Calculated properties

UGeSe (I4/mmm), +1.5% uniaxial strain along [001], other dimensions held by DFT-HSE06 => total magnetic moment per atom 0.71 μB/atom
GdCoGe3 (Pmn21) by PET-OMat-S (machine-learned potential) => ΔE_f -0.49 eV per atom
cubic cobalt(III) oxide (Ia-3), on the lattice of Mn2O3 by DFT-PBEsol (remark: without LO-TO splitting) => highest optical phonon frequency at Γ 512 cm⁻¹
triclinic C₁₄H₁₀N₄S₄ (P-1), at 1 GPa by rVV10 => volume 10.5 A^3/atom
CTe2 (Cmce), at 3 GPa by HISS => N(E) within ~0.2 eV of E_F 0.056 states/eV per atom
Ca4Mn3Zn (Pmm2), at 1.5 GPa by DFT-PBEsol => total magnetic moment per atom 1.25 μB/atom
orthorhombic Nb₅In₃ (Cmmm), on the lattice of Hf5In3 by HISS => N(E) within ~0.2 eV of E_F 0.608 states/eV per atom
HfBr2I2 (Cmmm) by DFT (LDA) => calculated band gap E_g 0.85 eV
triclinic C₆H₈O₄ (P1), at 2 GPa by DFT (LDA) => calculated minimum vertical band gap 3.146 eV
hexagonal TaCuSi (P6₃/mmc) by HSE12s => volume 14.1 A^3/atom
orthorhombic SrHgGeSe₄ (Ama2) by GLLB-SC => harmonic mean of the directional hole effective masses 0.667 m0
rhombohedral V₂WRe₂ (R-3m) by DFT-HSE06 => ΔE_f -0.35 eV per atom